Calculations on P on Si's site next to a vacancy of Si in beta-Si3N4 (P63/m) (charge -3, atom: P with 4 N at 1.50 to 1.72 Å, part of the defect) with HSE06 ΔSCF on r2SCAN geometries (remark: such values missed their lab check, which had only other elements) yield a P 2p core-level binding energy shift relative to substitutional P on the Si site in charge state +1 of -2.92 eV.